Computed values

HfZrSe₄I₄ (P1); r2SCAN+D3(BJ); formation energy -1.16 eV per atom
La5NS4 (I4/mmm); HSE; density of states within about 0.2 eV of the Fermi level 0.357 states/eV per atom
Sr-Mg-Pt-In compound SrMg₂PtIn (I4mm), Hg incorporated on the In sublattice, substituted fraction x = 1/5; PET-MAD-S 1.6 (machine-learned potential); substitution energy -0.19 eV
Ti-Ir compound Ti₄Ir₃ (P6₃/m), (0001) surface, film thickness 11.0 Å; r²SCAN; surface energy 2.35 J/m²
Sc₂AsS(11-20) surface (R-3m), film thickness 13.1 Å; HLE17; work function 4.21 eV
Pd-Ni compound PdNi₂ (Immm), (1 0 0) surface, film thickness 6.5 Å; DFT-LDA; density of states within about 0.2 eV of the Fermi level 1.867 states/eV per atom; spin polarisation near the Fermi level -74.33 %; largest spin moment on one atom 0.825 μB
calcium palladium gallium antimonide Ca₂Pd₄Ga₃Sb (P-4m2), neutral missing Ga atom (4-fold site), 30-atom supercell, referenced to the pure elements; rev-vdW-DF2 (remark: doubtful: it includes the strain energy of another functional's geometry); formation energy 0.68 eV
B2 GdCu(1 1 0) surface, film thickness 9.7 Å; PBEsol+SOC; theoretical band gap 0.00 eV
scandium gallium aluminum nitride Sc₂GaAl₂N₅ (Imm2), neutral Al-on-Sc antisite defect (site 1 of 2), 50-atom supercell, referenced to the pure elements; HSE; formation energy 0.36 eV
La-Pt-Al compound La₂PtAl (R3m), (11-20) surface, film thickness 9.1 Å; optPBE-vdW; work function 3.46 eV
Bi₂InSb₃Te₉ (P3m1), neutral F at an interstitial site, 45-atom supercell; DFT-LDA (remark: doubtful); net spin moment of the cell 0.001 μB; largest spin moment on one atom 0.000 μB
RbSbS₂(0 1 0) surface (P-1), film thickness 9.2 Å; r²SCAN; ionization energy 5.14 eV
ordered Sc₀.₂In₀.₈N (Cm); HSE; theoretical band gap 1.44 eV
barium tungsten oxide BaW₄O₁₂ (Im-3m), Ti incorporated on the W sublattice, substituted fraction x = 1/8; OFR2; density of states within about 0.4 eV of the Fermi level 0.120 states/eV per atom
Pd-Ag-Au compound Pd₅Ag₂Au (Cmmm); r2SCAN+rVV10; volume 15.5 Å³ per atom
Mo3CoNi2Si3 (Imm2), (010) surface, 4.0 Å film; DFT-LDA; work function 4.96 eV